With RPBE//rev-vdW-DF2, we obtain for Si-terminated hexagonal MoSi$_2$(10$\bar{1}$1) with adsorbed CH$_3$CCH (remark: the same calculation in rev-vdW-DF2 missed its lab check on binding energies) a ΔG$_{ads}$ (harmonic approximation, 200 °C, 10 Pa) of -0.32 eV, a ΔG$_{ads}$ (harmonic approximation, 300 °C, 10 Pa) of -0.04 eV and a ΔG$_{ads}$ (harmonic approximation, 400 °C, 10 Pa) of 0.24 eV.
Calculations on Ag on Mo's site at the ⟨100⟩ edge dislocation in Mo (molybdenum) in #229 (Burgers vector ⟨100⟩, line along ⟨011⟩, glide plane (011), one defect per 8.9 Å of line) with GGA-PBEsol yield a bulk value of the shortest Ag bond length of 2.77 angstrom and a Lowdin charge of Ag, bulk of 0.56 e.